Calculated properties

- CuO8V3 [C2/m]: r2SCAN+rVV10 volume per atom 11.8 Å3/atom